## NaO$_2$Cl [C2/c, no. 15], uniaxial [001] strain of +1%
DFT (LDA) results
mean electronic dielectric constant ε$_∞$: 2.746
polarization-averaged long-wavelength refractive index: 1.657

## Ta$_2$SrBa$_3$O$_9$ [P$\bar{3}$m1, no. 164], -1% (0001) biaxial strain
EV93 results
mean electronic dielectric constant ε$_∞$: 4.224
polarization-averaged long-wavelength refractive index: 2.055
optical birefringence (extraordinary minus ordinary): -0.068